Calculations on the product complex of the gas-phase ligand exchange Pt(CH3)3Cp + AlH3 → PtH(CH3)2Cp + AlH2(CH3) (2S+1 = 1) with ωB97X-D3(BJ) yield a Pt-C distance (bond that the reaction breaks) of 3.94 Å, a Pt-C Mayer bond order (bond that the reaction breaks) of 0.00, a Al-H distance (bond that the reaction breaks) of 2.06 Å, a Al-H Mayer bond order (bond that the reaction breaks) of 0.17, a Pt-H distance (bond that the reaction forms) of 1.56 Å and a Pt-H Mayer bond order (bond that the reaction forms) of 0.70.
With ωB97X-D3(BJ), we obtain for the transition state of the gas-phase ligand exchange Pt(MeCp)(CH3)3 + AlCl3 → Pt(MeCp)(CH3)2Cl + Al(CH3)Cl2 (singlet path) a Pt-C distance (breaking bond) of 2.94 Å, a Pt-C Mayer bond order (breaking bond) of 0.19, a Al-Cl distance (breaking bond) of 2.19 Å, a Al-Cl Mayer bond order (breaking bond) of 0.85, a Pt-Cl distance (forming bond) of 3.01 Å and a Pt-Cl Mayer bond order (forming bond) of 0.23.
With ωB97X-D3(BJ), we obtain for the gas-phase ligand-exchange reaction Pt(CH3)2(CO)2 + SiH2Cl2 → Pt(CH3)Cl(CO)2 + SiH2ClCH3 a Pt-C distance (reacting bond in the first reactant) of 2.09 Å, a Pt-C Mayer bond order (reacting bond in the first reactant) of 0.88, a Hirshfeld charge on the Pt in the first reactant of 0.27 e, a Si-Cl distance (reacting bond in the second reactant) of 2.04 Å, a Si-Cl Mayer bond order (reacting bond in the second reactant) of 1.18 and a Hirshfeld charge on the Si in the second reactant of 0.35 e.
With ωB97X-D3(BJ), we obtain for the product complex of the gas-phase protolysis Pt(CH3)2(cod) + HCOOH → Pt(HCOO)(CH3)(cod) + CH4 (singlet; cod: 1,5-cyclooctadiene) a Pt-C distance (bond that the reaction breaks) of 3.94 Å, a Pt-C Mayer bond order (bond that the reaction breaks) of 0.05, a H-O distance (bond that the reaction breaks) of 3.89 Å, a H-O Mayer bond order (bond that the reaction breaks) of 0.00, a Pt-O distance (bond that the reaction forms) of 2.06 Å and a Pt-O Mayer bond order (bond that the reaction forms) of 0.58.
Calculations on the transition state of the gas-phase ligand exchange Pt(CH3)2(cod) + BH3 → PtH(CH3)(cod) + BH2CH3 (singlet path; cod: 1,5-cyclooctadiene) with ωB97X-D3(BJ) yield a Pt-C distance (breaking bond) of 2.13 Å, a Pt-C Mayer bond order (breaking bond) of 0.77, a B-H distance (breaking bond) of 1.22 Å, a B-H Mayer bond order (breaking bond) of 0.90, a Pt-H distance (forming bond) of 2.31 Å and a Pt-H Mayer bond order (forming bond) of 0.03.
Calculations on the transition state of the gas-phase ligand exchange Pt(CH3)3Cp + AlH3 → PtH(CH3)2Cp + AlH2(CH3) (step 2 of 2 on the singlet surface) with ωB97X-D3(BJ) yield a Pt-C distance (bond that the reaction breaks) of 2.76 Å, a Pt-C Mayer bond order (bond that the reaction breaks) of 0.17, a Al-H distance (bond that the reaction breaks) of 1.85 Å, a Al-H Mayer bond order (bond that the reaction breaks) of 0.26, a Pt-H distance (bond that the reaction forms) of 1.61 Å and a Pt-H Mayer bond order (bond that the reaction forms) of 0.59.
Calculations on the transition state for the gas-phase silylation reaction Pt(CH2CHCH2)2 + SiH4 → Pt(CH2CHCH2)(SiH3) + CH3CHCH2 (via the spin-singlet route) with ωB97X-D3(BJ) yield a Pt-C distance (breaking bond) of 2.19 Å, a Pt-C Mayer bond order (breaking bond) of 0.65, a H-Si distance (breaking bond) of 2.30 Å, a H-Si Mayer bond order (breaking bond) of 0.17, a Pt-Si distance (forming bond) of 2.35 Å and a Pt-Si Mayer bond order (forming bond) of 0.86.
With ωB97X-D3(BJ), we obtain for the gas-phase ligand exchange PtCl2(CO)2 + Zn(C2H5)2 → Pt(C2H5)Cl(CO)2 + Zn(C2H5)Cl a Pt-C distance (new bond in the first product) of 2.08 Å, a Pt-C Mayer bond order (new bond in the first product) of 0.84, a Hirshfeld charge on the Pt in the first product of 0.30 e, a Zn-Cl distance (new bond in the second product) of 2.11 Å, a Zn-Cl Mayer bond order (new bond in the second product) of 1.02 and a Hirshfeld charge on the Zn in the second product of 0.50 e.
With ωB97X-D3(BJ), we obtain for the transition state of the gas-phase silylation Pt(CH3)2(cod) + SiH4 → Pt(SiH3)(CH3)(cod) + CH4 (singlet path, step 1 of 2; cod: 1,5-cyclooctadiene) a Pt-C distance (bond that the reaction breaks) of 2.15 Å, a Pt-C Mayer bond order (bond that the reaction breaks) of 0.88, a H-Si distance (bond that the reaction breaks) of 1.57 Å, a H-Si Mayer bond order (bond that the reaction breaks) of 0.72, a Pt-Si distance (bond that the reaction forms) of 2.68 Å and a Pt-Si Mayer bond order (bond that the reaction forms) of 0.34.
Calculations on the transition state of the gas-phase protolysis Pt(CH3)3Cp + HCOOH → Pt(HCOO)(CH3)2Cp + CH4 (singlet path) with ωB97X-D3(BJ) yield a Pt-C distance (breaking bond) of 2.29 Å, a Pt-C Mayer bond order (breaking bond) of 0.48, a H-O distance (breaking bond) of 1.25 Å, a H-O Mayer bond order (breaking bond) of 0.44, a Pt-O distance (forming bond) of 2.19 Å and a Pt-O Mayer bond order (forming bond) of 0.34.
Calculations on the product complex for the gas-phase protonolysis reaction Pt(CH2CHCH2)2 + CH3OH → Pt(CH2CHCH2)(CH3O) + CH3CHCH2 (2S+1 = 1) with ωB97X-D3(BJ) yield a Pt-C distance (bond that the reaction breaks) of 2.19 Å, a Pt-C Mayer bond order (bond that the reaction breaks) of 1.05, a H-O distance (bond that the reaction breaks) of 2.48 Å, a H-O Mayer bond order (bond that the reaction breaks) of 0.00, a Pt-O distance (bond that the reaction forms) of 2.00 Å and a Pt-O Mayer bond order (bond that the reaction forms) of 0.66.
Calculations on the transition state of the gas-phase ligand exchange Pt(MeCp)(CH3)3 + AlH(CH3)2 → PtH(MeCp)(CH3)2 + Al(CH3)3 (singlet path, step 1 of 2) with ωB97X-D3(BJ) yield a Pt-C distance (bond that the reaction breaks) of 2.09 Å, a Pt-C Mayer bond order (bond that the reaction breaks) of 0.83, a Al-H distance (bond that the reaction breaks) of 1.60 Å, a Al-H Mayer bond order (bond that the reaction breaks) of 0.77, a Pt-H distance (bond that the reaction forms) of 2.38 Å and a Pt-H Mayer bond order (bond that the reaction forms) of 0.12.
With ωB97X-D3(BJ), we obtain for gaseous Pt(CO)2(PH3)⁺ (doublet, cation of: dicarbonyl(phosphine)platinum) a Pt-C distance (center to ligand) of 1.969 Å, a Pt-P distance of 2.312 Å, a C-Pt-C angle of 165 degrees and a C-Pt-P angle of 97 degrees.
Calculations on gaseous PtMe3⁺ (singlet, cation of: trimethylplatinum) with ωB97X-D3(BJ) yield a Pt-C distance (center to ligand) of 1.988 Å and a C-Pt-C angle of 99 degrees.
Calculations on the gas-phase insertion Pt(CH3)2(cod) + SiF2 → Pt(SiF2CH3)(CH3)(cod) (cod: 1,5-cyclooctadiene) with ωB97X-D3(BJ) yield a Pt-C distance (broken bond, in the product) of 3.55 Å, a Pt-C Mayer bond order (broken bond, in the product) of 0.00, a Pt-Si distance (new bond in the product) of 2.27 Å, a Pt-Si Mayer bond order (new bond in the product) of 0.97, a Si-C distance (new bond in the product) of 1.86 Å and a Si-C Mayer bond order (new bond in the product) of 1.12.
Calculations on the transition state of the gas-phase protolysis Pt(CH3)2(cod) + HCOOH → Pt(HCOO)(CH3)(cod) + CH4 (singlet path; cod: 1,5-cyclooctadiene) with ωB97X-D3(BJ) yield a Pt-C distance (breaking bond) of 2.25 Å, a Pt-C Mayer bond order (breaking bond) of 0.50, a H-O distance (breaking bond) of 1.41 Å, a H-O Mayer bond order (breaking bond) of 0.28, a Pt-O distance (forming bond) of 2.76 Å and a Pt-O Mayer bond order (forming bond) of 0.23.
Calculations on an intermediate local minimum on the gas-phase silylation path from Pt(CH3)2(CO)2 + SiH4 to Pt(SiH3)(CH3)(CO)2 + CH4 (singlet, containing the reactant's Pt–C bond and the product's Pt–Si bond but no other reacting bond) with ωB97X-D3(BJ) yield a Pt-C distance (bond that the reaction breaks) of 2.10 Å, a Pt-C Mayer bond order (bond that the reaction breaks) of 0.82, a H-Si distance (bond that the reaction breaks) of 2.72 Å, a H-Si Mayer bond order (bond that the reaction breaks) of 0.06, a Pt-Si distance (bond that the reaction forms) of 2.41 Å and a Pt-Si Mayer bond order (bond that the reaction forms) of 0.71.
With ωB97X-D3(BJ), we obtain for the gas-phase ligand exchange Pt(MeCp)(CH3)3 + Al(CH3)3 → Pt(CH3)4 + Al(MeCp)(CH3)2 a Pt-C distance (reacting bond in the first reactant) of 2.31 Å, a Pt-C Mayer bond order (reacting bond in the first reactant) of 1.36, a Hirshfeld charge on the Pt in the first reactant of 0.49 e, a Al-C distance (reacting bond in the second reactant) of 1.96 Å, a Al-C Mayer bond order (reacting bond in the second reactant) of 1.05 and a Hirshfeld charge on the Al in the second reactant of 0.59 e.
With ωB97X-D3(BJ), we obtain for the gas-phase protolysis Pt(CH3)3Cp + HCOOH → Pt(HCOO)(CH3)2Cp + CH4 a Pt-C distance (reacting bond in the first reactant) of 2.05 Å, a Pt-C Mayer bond order (reacting bond in the first reactant) of 0.94, a Hirshfeld charge on the Pt in the first reactant of 0.49 e, a H-O distance (reacting bond in the second reactant) of 0.97 Å and a H-O Mayer bond order (reacting bond in the second reactant) of 0.95.
With ωB97X-D3(BJ), we obtain for the product complex of the gas-phase ligand exchange Pt(MeCp)(CH3)3 + AlH3 → PtH(MeCp)(CH3)2 + AlH2(CH3) (singlet) a Pt-C distance (bond that the reaction breaks) of 3.78 Å, a Pt-C Mayer bond order (bond that the reaction breaks) of 0.00, a Al-H distance (bond that the reaction breaks) of 2.04 Å, a Al-H Mayer bond order (bond that the reaction breaks) of 0.18, a Pt-H distance (bond that the reaction forms) of 1.56 Å and a Pt-H Mayer bond order (bond that the reaction forms) of 0.70.
With ωB97X-D3(BJ), we obtain for the transition state of the gas-phase ligand metathesis of Pt(CH3)2(CO)2 with BH3 yielding PtH(CH3)(CO)2 and BH2CH3 (via the spin-singlet route) a Pt-C distance (breaking bond) of 2.18 Å, a Pt-C Mayer bond order (breaking bond) of 0.69, a B-H distance (breaking bond) of 1.23 Å, a B-H Mayer bond order (breaking bond) of 0.89, a Pt-H distance (forming bond) of 2.17 Å and a Pt-H Mayer bond order (forming bond) of 0.04.
With ωB97X-D3(BJ), we obtain for the gas-phase ligand-exchange reaction Pt(CH2CHCH2)2 + AlCl3 → Pt(CH2CHCH2)Cl + Al(CH2CHCH2)Cl2 a Pt-C distance (reacting bond in the first reactant) of 2.11 Å, a Pt-C Mayer bond order (reacting bond in the first reactant) of 1.77, a Hirshfeld charge on the Pt in the first reactant of 0.27 e, a Al-Cl distance (reacting bond in the second reactant) of 2.07 Å, a Al-Cl Mayer bond order (reacting bond in the second reactant) of 1.27 and a Hirshfeld charge on the Al in the second reactant of 0.54 e.
Calculations on the reactant complex of the gas-phase ligand exchange Pt(MeCp)(CH3)3 + AlH3 → PtH(CH3)3 + AlH2(MeCp) (2S+1 = 1) with ωB97X-D3(BJ) yield a Pt-C distance (bond that the reaction breaks) of 2.28 Å, a Pt-C Mayer bond order (bond that the reaction breaks) of 1.54, a Al-H distance (bond that the reaction breaks) of 1.60 Å, a Al-H Mayer bond order (bond that the reaction breaks) of 0.94, a Pt-H distance (bond that the reaction forms) of 3.45 Å and a Pt-H Mayer bond order (bond that the reaction forms) of 0.00.
With ωB97X-D3(BJ), we obtain for the Pt(CH3)2(CO)2 + HCl → Pt(CH3)Cl(CO)2 + CH4 protolysis transition state in the gas phase (via the spin-singlet route) a Pt-C distance (breaking bond) of 2.26 Å, a Pt-C Mayer bond order (breaking bond) of 0.53, a H-Cl distance (breaking bond) of 1.69 Å, a H-Cl Mayer bond order (breaking bond) of 0.43, a Pt-Cl distance (forming bond) of 2.91 Å and a Pt-Cl Mayer bond order (forming bond) of 0.22.
With ωB97X-D3(BJ), we obtain for gaseous Pt(CO) (name: carbonylplatinum) a Pt-C distance of 1.783 Å.